At the TM level, the (11-20) surface plane of AgAuPdSn (space group P3m1) (9.2 Å film) (remark: doubtful: it includes the strain energy of another functional's geometry) shows a γ_surf of 1.0 J/m².
According to DFT (PBEsol), the (001) surface of CuP2 (space group P21/c) (13.7 Å film) has a γ_surf of 1.3 J/m².